* CaLa2SnN [P4/mmm]: r²SCAN+rVV10 states at the Fermi level 0.44 per eV per atom
* La4Ag [I4/mmm]: r2SCAN states at the Fermi level 0.85 per eV per atom
* orthorhombic BaAg$_{3}$Ga$_{2}$ [Cmcm]: r2SCAN states at the Fermi level 0.46 per eV per atom
* monoclinic Sr$_{3}$Au$_{4}$P$_{2}$ [C2/m]: r2SCAN states at the Fermi level 0.17 per eV per atom
* monoclinic Cu$_{2}$SbSe$_{3}$ [C2/m]: r²SCAN+rVV10 states at the Fermi level 0.55 per eV per atom
* CaPtSi3 [I4mm]: r2SCAN states at the Fermi level 0.27 per eV per atom
* rhombohedral La$_{2}$Au$_{6}$Al$_{3}$ [R$\bar{3}$c]: r2SCAN states at the Fermi level 0.50 per eV per atom
* rhombohedral Dy$_{2}$Fe$_{17}$C$_{3}$ [R$\bar{3}$m]: r2SCAN states at the Fermi level 0.51 per eV per atom
* cubic HfCoPdGa [F$\bar{4}$3m]: r2SCAN states at the Fermi level 0.33 per eV per atom
* orthorhombic PuFe$_{2}$GeC [Cmcm]: r2SCAN states at the Fermi level 0.94 per eV per atom
* Cu3Ag7 [Cm]: r2SCAN states at the Fermi level 0.26 per eV per atom
* monoclinic EuTeO$_{4}$ [P2]: r2SCAN states at the Fermi level 0.72 per eV per atom
* Rh5Ir [P4/mmm]: r2SCAN states at the Fermi level 1.18 per eV per atom
* tetragonal Y$_{5}$AuZn$_{4}$ [P4/mmm]: r2SCAN states at the Fermi level 0.83 per eV per atom
* ordered CuSiAs1.5P0.5 [#5]: r2SCAN states at the Fermi level 0.51 per eV per atom
* La4PdIn [F-43m]: r2SCAN states at the Fermi level 0.96 per eV per atom